B2GP-PLYP-D3(BJ)//ωB97X-D3(BJ) predicts that the dipolar dissociation (DD) channel e⁻ + SFBr → Br⁻ + [SF]⁺ + e⁻ (gas phase) (remark: not checked against measurements) has a thermochemical threshold energy at 0 K of 9.02 eV.
PBE0-D3(BJ) predicts that the gas-phase reaction PH2(tBu) + NH3 → PH2(NH2) + isobutane has a magnitude of the transition state's imaginary frequency of 644 cm-1, a N-H distance in the transition state (breaking bond) of 1.090 Å, a P-C distance in the transition state (breaking bond) of 2.484 Å, a C-H distance in the transition state (forming bond) of 1.751 Å and a P-N distance in the transition state (forming bond) of 1.867 Å.
HSE06 (partly with r2SCAN force constants) + T-matrix and Boltzmann transport gives As on N's site in wurtzite GaN [P63mc] (charge +1, 1 unpaired electron, no free-carrier scattering, 1e20 defects/cm³, averaged over directions) (remark: the same calculation in r2SCAN missed its lab check on dopants that give free carriers; leaves out scattering by the defect's spin or reorientation; rough, as its electronic state depends on the k-points) a lattice thermal conductivity at 300 K (with only the defect's mass change) of 172 W/(m K).
r²SCAN predicts that diffusion of the Pd_{Au}-V_{Au} complex in Au (gold) (path: the lowest for long-range travel) (remark: a rival form or path lies close; the same calculation in PBEsol missed its lab check) has a migration volume (positive if pressure raises the barrier) of 3.2 Å³, a slope of the migration barrier with tensile biaxial strain in the (111) plane (minimum over orientations) of -18 meV/%, a slope of the migration barrier with tensile biaxial strain in the (111) plane (maximum over orientations) of -15 meV/%, a slope of the migration barrier with tensile strain under uniaxial stress along [100] (minimum over orientations) of -55 meV/% and a slope of the migration barrier with tensile strain under uniaxial stress along [100] (maximum over orientations) of 24 meV/%.